Simulation summary

formula	space group	system	functional	remark	theoretical largest eigenvalue gap in the neighborhood of the Fermi level [eV]	theoretical occupied-unoccupied gap [eV]
Ga₃Te₂Se	-	sheet	PBEsol+D3	-	1.554	1.554
ordered GaTe₀.₇₅Se₀.₂₅	P3m1, no. 156	neutral Ga on the Te site (Ga(Te)) (site 2 of 3), simulation box of 32 atoms	LAK	doubtful: the moment doesn't fit the electron count, so bands are partly filled on this k-mesh	0.264	0.000
ordered MoS₀.₅Se₁.₅	P3m1, no. 156	-	GGA-PBEsol	-	0.764	0.764
Sr₈H₈Br₇Cl	P4mm, no. 99	far configuration	PBE+D3	-	3.813	3.813
WMoSe₂Te₂	P3m1, no. 156	-	r2SCAN+rVV10	-	0.702	0.702
Ga2AlAs3	Cm	-	PBE+D3	-	0.861	0.861
ordered Sc₀.₅In₀.₅N	P3m1, no. 156	-	PBE0	-	3.063	3.063
ScGeBiTe₄	-	sheet	HSE03	-	1.142	1.142